Crystal & Symmetry & Theory & Result \\
\hline
LiLuCuAl & F-43m & r²SCAN & reflectance (450 nm) 43 %; reflectance (550 nm) 46 %; reflectance (633 nm) 48 %; reflectance (650 nm) 49 % \\
GdIrH6 & R-3m & HSE & calculated band gap 3.0 eV \\